Computed values

## Mn2O9PuSr3 (C2/m)
r2SCAN+U results
separation of the two highest valence bands in the VBM spin channel: 0.08 eV

## NaO6OsY2 (P21/c)
r²SCAN results
separation of the two highest valence bands in the VBM spin channel: 0.02 eV

## Ac2FeInO6 (C2/m)
r2SCAN+U results
separation of the two highest valence bands in the VBM spin channel: 0.36 eV

## ClFeO2Sb (P1)
r2SCAN+U+rVV10 results
separation of the two highest valence bands in the VBM spin channel: 0.21 eV